Computed values

1. free-standing (011) slab of monoclinic (P21/c) HfO$_{2}$ with 3 cation layers, clean slab: r2SCAN+rVV10 (remark: not checked against measurements) mean M–(μ_2-O) bond distance on the face with the lower vacuum energy level 1.98 Å, average Bader charge of O bonded to 2 cations at the surface with the lower vacuum level -1.25 e, mean M–(μ_3-O) bond distance on the face with the lower vacuum energy level 2.16 Å, average Bader charge of O bonded to 3 cations at the surface with the lower vacuum level -1.33 e
2. one adsorbed Ir atom at a B-type step (triangular microfacet) of Ir(111) with an alternating Ir–Cu step edge: r2SCAN+rVV10 (remark: the adatom is metastable, as it's lower once it enters or rearranges the surface; the added element's arrangement is assumed) energy change on moving from the terrace to the foot of the step -0.941 eV
3. (2×1)-reconstructed silicon (100) surface with one bromine atom bonded to each dimer atom, one impact of a neutral 35 eV Ar atom, incident along the normal, aimed at a point 0.1 Å from the highest Si atom, on a line that passes 0.77 Å from Br 2.1 Å above the top and 0.10 Å from Si at the top, slab at 0 K, depths below the host's highest atom, negative above it: r2SCAN molecular dynamics (remark: one trajectory, not a mean) E$_{kin}$ of the slab at 1 fs 0.00 eV, E$_{kin}$ of the slab at 6 fs 0.00 eV, E$_{kin}$ of the slab at 11 fs 0.00 eV, E$_{kin}$ of the slab at 16.2 fs 0.11 eV, E$_{kin}$ of the slab at 22.2 fs 2.98 eV, E$_{kin}$ of the slab at 23.8 fs 5.35 eV
4. one Cd atom on free-standing pristine monolayer 1T-HfSe2: RPBE on r2SCAN+rVV10 geometries (remark: the same calculation in r2SCAN+rVV10 missed its lab check) binding energy at the most stable site, relative to the free atom (positive = bound) -0.16 eV
5. tBuOH adsorbed on Si0.5Ge0.5(100)-(2×1), with one H on each dimer atom, intact molecule, surface coverage 0.82 nm^-2: HSE06-D3//r2SCAN+rVV10 (remark: not checked against measurements; one random arrangement of the alloy; at best metastable, as a reacted form is lower in r2SCAN+rVV10) E$_{ads}$ (negative for stable adsorption) -0.40 eV
6. bare α-Al2O3(0001), C atom (bonded to 3 H and Ga; C-Ga 1.99 Å) of intact adsorbed GaMe3, coverage 0.73 per nm²: PBEsol ΔSCF on r2SCAN+rVV10 geometries (remark: its lab check passed, but had no case like this; at best metastable, as a reacted form is lower) BE(C 1s) relative to E$_{vac}$ of the surface prior to adsorption (single-line experimental calibration) 289.66 eV
7. gas-phase dissociation GaH2(OiPr)⁻ → GaH2⁻ + OiPr: ωB97M-V//ωB97X-D3(BJ) (remark: not checked against measurements) ΔE$_{diss}$(0 K) 3.10 eV
8. dissociation of adsorbed CH$_{3}$CCH into adsorbed CH$_{3}$CC and an adsorbed H atom on Al-terminated γ-TiAl(110): harmonic transition-state theory on optB88-vdW//rev-vdW-DF2 (remark: the same calculation in rev-vdW-DF2 missed its lab check on barriers) log₁₀ of the forward rate constant k$_{f}$ (s⁻¹) at 200 °C 8.8, log₁₀ of the forward rate constant k$_{f}$ (s⁻¹) at 300 °C 9.6, log₁₀ of the forward rate constant k$_{f}$ (s⁻¹) at 400 °C 10.1, log10(k$_{rev}$/s⁻¹) at 300 °C, per site at unit coverages 5.8, reactive sticking coefficient at 300 °C (log10) 0.0
9. gas-phase dissociation MoCl(PMe3) → Mo(PMe3) + Cl: r2SCAN-D4//ωB97X-D3(BJ) (remark: not checked against measurements; a ground state's spin is unsure) BDE at 0 K 5.02 eV
10. AlN(10$\bar{1}$0) passivated with one NH$_{2}$ group per top-layer Al and one H atom per top-layer N, reaction NH2* + aniline → NHPh* + NH3 (surface group's replacement), in-plane supercell area of 0.93 nm²: rev-vdW-DF2//r2SCAN+rVV10 (remark: not checked against measurements; a lower path may exist; includes a rearrangement after desorption) overall ΔE‡ including the desorption step (greatest rise from any state to any that follows it) 1.54 eV
11. step c-[CH(CH$_{2}$CH$_{3}$)CH$_{2}$CH$_{2}$CH$_{2}$CH$_{2}$](ad) → c-[C(CH$_{2}$CH$_{3}$)CH$_{2}$CH$_{2}$CH$_{2}$CH$_{2}$](ad) + H(ad) on the Si-terminated (011) facet of IrSi (b < a < c): rev-vdW-DF2 transition-state C–H bond length for the bond being broken 1.53 Å, TS imaginary mode frequency with a frozen slab (absolute value) 1268 1/cm, net atomic Bader charges summed over the adsorbate in the transition state -0.28 e, ΔE$_{ZPE}$‡ for the forward reaction -0.15 eV
12. amorphous In-Ga-Zn-O (In:Ga:Zn = 2:1:3), In atom (bonded to 6 O; 3.52 Å from the defect) at an O vacancy (charge 0; the missing O was bonded to 2 In and 1 Zn; nearest metals Zn at 1.7 Å, In at 1.9 Å, In at 2.1 Å, In at 3.3 Å and Zn at 3.5 Å): r²SCAN (remark: such values missed their lab check, which had only other elements; a learned potential made the glass; it may ionize in a larger cell) indium-115 quadrupolar coupling C_Q 144 MHz, electric field gradient asymmetry parameter 0.79
13. H adsorbed on clean InP(110), coverage 2.7 nm⁻², surface area of 1.47 nm² per cell: rev-vdW-DF2//r2SCAN+rVV10 (remark: r2SCAN+rVV10 missed its lab check on level shifts) shift of the vacuum level from the unmodified surface, relative to the potential deep in the slab -0.06 eV
14. abstraction reaction SiH$_{2}$I$_{2}$ + CH$_{3}$ → SiHI$_{2}$ + CH$_{4}$ in the gas phase: ωB97X-D3(BJ) activation entropy ΔS‡ at 298 K and 1 bar for the doublet pathway from isolated reactants -112.6 J/(mol K), change in zero-point energy on going from the free reactants to the doublet transition state 1.0 kJ/mol
15. wurtzite gallium nitride [P6$_{3}$mc], Ga self-interstitial (Ga$_{i}$), net magnetization 0 μB (q = +3), 1 μB (q = +2): DD-r2SCAN + one-dimensional multiphonon theory with HSE06 coupling (remark: from an extrapolated curve; near or past the s-wave limit, so it only shows fast capture; such values missed their lab check badly, and real capture can be far faster) direct non-radiative multiphonon capture cross-section for electrons at 300 K, defect initially in charge state +3 2.7e-13 cm²
16. thermal atomic layer deposition of molybdenum on Mo(110) from Mo(η3-allyl)Cp(CO)2 with H$_{2}$O$_{2}$ as the co-reactant, doses: 10 Pa for 2 s then 100 Pa for 10 s, with 5 s purges: a mean-field microkinetic model on optB88-vdW//rev-vdW-DF2 (worse than guessing on published processes) (remark: this model missed its lab check; the precursor already loosens a ligand as it lands; the model has no sink for the precursor's carbon, so any that stays limits growth; saturation is unsure, as dense layers rebuild the surface; self-limited growth) net Mo atom uptake per ALD cycle at 400 °C 1.3 atoms/nm²
17. low-density amorphous SiO$_{2}$, one Kr atom, at the bottleneck of one simulation cell, within a ring of 9 Si and 9 O, centered 2.76 Å from the nearest atom of the unperturbed glass, shortest contact Kr···O 2.98 Å: r2SCAN+rVV10 (remark: not checked against measurements; the glass is a bond-switching model) overall permeation barrier along the optimal minimum-energy path (MEP) through the glass, referenced to the isolated gas species 0.07 eV, diffusion barrier (highest point on the lowest-barrier path through the glass, relative to the lowest-energy site) 0.33 eV, permeation-barrier zero-point correction ΔE$_{ZPE}$ 0.01 eV
18. one Au atom on free-standing graphene with a four-atom hole (one C and its three neighbours) whose 6 rim atoms each carry one H: HSE06+rVV10 on r2SCAN+rVV10 geometries (remark: not checked against measurements; the highest hop lies on one face, not in the crossing) penetration barrier through the sheet from the landing site 1.39 eV
19. a free-standing (-101) film of 8 cation layers cut from monoclinic (P21/c) Hf0.5Zr0.5O2, Hf and Zr in alternate planes, bare: LDA on r2SCAN+rVV10 geometries (remark: not checked against measurements) γ$_{surf}$ (mean of both faces) 1.58 J/m2, ΔE$_{tot}$ w.r.t. the bulk P21/c phase 431.4 meV per cation, absolute electrostatic potential energy difference between the vacuum regions on either side of the slab 0.00 eV
20. beta-silicon nitride [P6$_{3}$/m], H interstitial next to a missing N atom (H$_{i}$–v$_{N}$), charge -2, Cs symmetry, local vibrational mode: the only one, mainly a stretch of Si-H: HSE06 at r2SCAN's lattice vibrational frequency in the harmonic approximation 1888 1/cm
21. amorphous In-Ga-Zn-O (In:Ga:Zn = 5:1:3), O atom (neighbours Ga at 1.84 Å (which has 4 O), Zn at 1.96 Å (4 O), In at 2.01 Å (5 O); 2.9 Å from the defect) at an O vacancy holding one H (charge +1; as H on metal; the missing O was bonded to 2 In and 2 Zn; nearest metals Zn at 1.7 Å, In at 2.5 Å, In at 2.7 Å, Zn at 2.8 Å and Ga at 3.1 Å): LAK on r2SCAN geometries (remark: such values missed their lab check; a learned potential made the glass; includes a lasting rearrangement of the glass) ¹⁷O C_Q 4.30 MHz, electric field gradient asymmetry parameter 0.51
22. Al-terminated Al$_{3}$Ti(110) with one Ti atom 1.3 Å below the surface replaced by Mg: BEEF-vdW on rescaled rev-vdW-DF2 geometries (remark: the same calculation in rev-vdW-DF2 missed its lab check on pure metals) Mg_Ti defect formation energy with chemical potentials from solid Mg and solid Ti 1.54 eV, seg. energy (ref. like site at depth 4.0 Å, negative favors this site) -0.01 eV
23. H-terminated Ge(110) (apart from the reaction site), band of the Ge-H stretch of GeH bonded to three Ge (one mode per cell) at the reacting site before the step GeH4(g) → GeH3* + H* (at two bonded surface atoms (bare Ge and bare Ge)), in-plane cell area of 1.4 nm²: r2SCAN+rVV10 (remark: not checked against measurements; this method's intensities are noisy on Si and Ge, and weak ones by twofold or more) IR intensity per cell with the field normal to the surface 12 km/mol
24. the gas-phase dissociation SiH2Me2 → SiH2Me + CH3: PBE0-D3(BJ)//ωB97X-D3(BJ) (remark: not checked against measurements) BDE at 0 K 3.69 eV
25. SnMe(NMe2)3 adsorbed on bare Cu(111), coverage 0.67 per nm², intact: vdW-DF2 (remark: at best metastable, as a reacted form is lower in r2SCAN+rVV10) shortest Sn-Cu bond length between adsorbate and surface 2.63 Å
26. V_O with added S near the a-HfO$_{2}$/a-In$_{3}$GaZn$_{2}$O$_{8}$ interface, at a depth of 0.1 Å in amorphous HfO$_{2}$ from interface 1: HISS (remark: one site in one model; a lower structure may be missing; not checked against measurements) S binding energy with E$_{F}$ at the conduction band edge of a-In$_{3}$GaZn$_{2}$O$_{8}$ (free-atom reference, positive = bound) 3.27 eV
27. TaNCl$_{3}$(ads) → TaNCl$_{2}$(ads) + Cl(ads) on ε-TaN(10$\bar{1}$1) (N termination): harmonic transition-state theory on rev-vdW-DF2 (remark: this method missed its lab check on barriers) log₁₀ of the forward rate constant k$_{f}$ (s⁻¹) at 200 °C 12.2, log₁₀ of the forward rate constant k$_{f}$ (s⁻¹) at 300 °C 12.3, log₁₀ of the forward rate constant k$_{f}$ (s⁻¹) at 400 °C 12.3, log10(k$_{rev}$/s⁻¹) at 300 °C, per site at unit coverages 6.2
28. system of two uncharged Br atoms in free space, head-on impact, CM-frame energies, lowest electronic state obtained: scalar-relativistic PBE0 (remark: not checked against measurements) distance of closest approach at 1000 eV 0.616 Å, distance of closest approach at 3000 eV 0.4309 Å
29. nitrogen-on-oxygen substitutional defect in amorphous indium-gallium-zinc oxide (In:Ga:Zn molar ratio of 2:3:1), first coordination shell of the O site before defect formation: Ga 1.86 Å, Zn 2.05 Å, In 2.10 Å, In 2.30 Å: HSE06 (relaxed in HSE06) (remark: a learned potential made the glass; not checked against measurements, and a related check on crystals missed; one site in one model) correlation energy U including structural relaxation -1.08 eV
30. amorphous Ga-Zn oxide (Ga:Zn = 5:1), 14 non-hydroxyl O atoms (those within 4 Å of the defect) at interstitial H (charge +1; as a hydroxyl; nearest metals Zn at 2.4 Å, Ga at 2.6 Å, Ga at 2.6 Å, Zn at 2.8 Å and Zn at 2.8 Å): r²SCAN (remark: not checked against measurements; a learned potential made the glass; without the cell's charged background, about 0.2 eV higher per unit of positive charge) mean initial-state O 1s core-level shift (CLS) in binding energy vs. the same atoms without the defect 0.16 eV
31. Os adatom on the Al-terminated OsAl(111) surface (CsCl structure), unreconstructed, termination with the lowest surface energy: r²SCAN (remark: not checked against measurements; uses lower magnetic states in which it wasn't relaxed; this ideal face wouldn't be stable in equilibrium) ν* (Vineyard) 9.8 THz, magnitude of the imaginary frequency along the reaction coordinate at the barrier top 2.0 THz
32. FE PbTiO$_{3}$ (tetragonal, P4mm, (001) orientation) contacted on both sides by TiN(001) electrodes shorted together, 17 cation planes thick, ending in TiO2, rock-salt TiN strained to fit the film, abrupt single-domain model: r2SCAN+rVV10 (remark: not checked against measurements; the electrode is strained by up to 8.1%) out-of-plane strain ε$_{zz}$ in the middle of the film (vs. bulk at the same in-plane lattice constants) -1.5 %